DFT results

* Cs2GeF6 [Fm-3m]: r²SCAN density 4.13 g/cm3, energy above the lowest-energy combination of other phases -65 meV atom⁻¹, E_coh 4.16 eV per atom [measured: density = 4.1 g/cm³ (298 K)]
* Ca3BeSiN4 [C2]: r²SCAN density 3.26 g/cm3, energy above the lowest-energy combination of other phases 58 meV atom⁻¹, E_coh 5.03 eV per atom
* BaZrF6 [P63/mmc]: PBE density 2.87 g/cm3, energy above the lowest-energy combination of other phases 9 meV atom⁻¹, E_coh 5.72 eV per atom
* SrFe2O(BO3)2 [R-3]: r2SCAN+U density 3.03 g/cm3
* RbTaB2O6 [Pmn21]: r²SCAN density 4.56 g/cm3, energy above the lowest-energy combination of other phases -8 meV atom⁻¹, E_coh 6.59 eV per atom
* Ni3O4(OH)2 [P-1]: r²SCAN density 4.72 g/cm3, energy above the lowest-energy combination of other phases 44 meV atom⁻¹, E_coh 4.23 eV per atom
* ScIn3 [I4/mmm]: r²SCAN density 7.09 g/cm3, energy above the lowest-energy combination of other phases 13 meV atom⁻¹, E_coh 3.19 eV per atom, total DOS at the Fermi energy 0.44 per eV per atom
* Tl2Ra2O5 [Ima2]: r²SCAN density 9.13 g/cm3, energy above the lowest-energy combination of other phases 8 meV atom⁻¹, E_coh 4.05 eV per atom, total DOS at the Fermi energy 0.05 per eV per atom
* Tl2CuF4 [Cmce]: r²SCAN density 7.68 g/cm3, energy above the lowest-energy combination of other phases -9 meV atom⁻¹, E_coh 3.56 eV per atom
* BaAuBO3 [Cmcm]: r²SCAN density 6.86 g/cm3, E_coh 5.53 eV per atom
* LiCrTe2 [P-3m1]: r²SCAN density 5.54 g/cm3, energy above the lowest-energy combination of other phases -17 meV atom⁻¹, E_coh 3.15 eV per atom
* Li2HgSiO4 [I-42m]: r²SCAN density 5.74 g/cm3, E_coh 4.59 eV per atom
* wurtzite-kesterite Ag2ZnSiS4: r²SCAN density 4.36 g/cm3, energy above the lowest-energy combination of other phases -15 meV atom⁻¹, E_coh 3.58 eV per atom [measured: density = 4.366 g/cm³ (monoclinic, calculated from X-ray cell)]
* Ti4NiBi2 [I4/mcm], no spin: r²SCAN density 8.22 g/cm3, E_coh 4.32 eV per atom, total DOS at the Fermi energy 0.96 per eV per atom
* NaMn2F6 [P42/mnm]: PBE density 3.47 g/cm3, energy above the lowest-energy combination of other phases 8 meV atom⁻¹, E_coh 4.27 eV per atom, total DOS at the Fermi energy 0.22 per eV per atom
* ReF7 [P-1]: r2SCAN+rVV10 density 5.25 g/cm3, energy above the lowest-energy combination of other phases -194 meV atom⁻¹, E_coh 4.04 eV per atom [measured: ReF7 (phase not stated): density = 4.32 g/cm³]
* Rb5K2Pb8 [R-3m]: r²SCAN density 5.43 g/cm3, energy above the lowest-energy combination of other phases 42 meV atom⁻¹, E_coh 2.18 eV per atom, total DOS at the Fermi energy 0.33 per eV per atom
* Zr4PtSi4 [C2/m]: r²SCAN density 7.19 g/cm3, energy above the lowest-energy combination of other phases 10 meV atom⁻¹, E_coh 6.29 eV per atom, total DOS at the Fermi energy 0.53 per eV per atom
* La2NiCu3 [Pmm2]: r²SCAN density 7.22 g/cm3, energy above the lowest-energy combination of other phases 7 meV atom⁻¹, E_coh 4.24 eV per atom, total DOS at the Fermi energy 0.73 per eV per atom
* KYMn2O6 [P4/mmm]: r²SCAN density 5.26 g/cm3, energy above the lowest-energy combination of other phases 71 meV atom⁻¹, E_coh 5.30 eV per atom
* ThRu2B2 [Fddd]: r²SCAN density 10.19 g/cm3, energy above the lowest-energy combination of other phases -58 meV atom⁻¹, E_coh 6.82 eV per atom, total DOS at the Fermi energy 0.28 per eV per atom
* Nowotny–Juza LiCdP: r2SCAN+rVV10 density 4.47 g/cm3, energy above the lowest-energy combination of other phases -84 meV atom⁻¹, E_coh 2.72 eV per atom
* double perovskite Pb2MgTeO6 [Fm-3m]: r²SCAN density 8.64 g/cm3, energy above the lowest-energy combination of other phases 6 meV atom⁻¹, E_coh 4.28 eV per atom
* Tl2PtF6 [Fm-3m]: r²SCAN density 7.57 g/cm3, energy above the lowest-energy combination of other phases 12 meV atom⁻¹, E_coh 3.53 eV per atom